First-principles data

CaCu₁₂ (#12), Cᵢ⁰, Ca-rich environment, 26 atoms per supercell
functional: vdW-DF
remark: doubtful: it includes the strain energy of another functional's geometry
formation energy: 2.40 eV

Ag₃SiTe₄ (#121), As_{Si}, 1 of 5 replaced
functional: hybrid DFT (HSE06)
substitution energy: 0.49 eV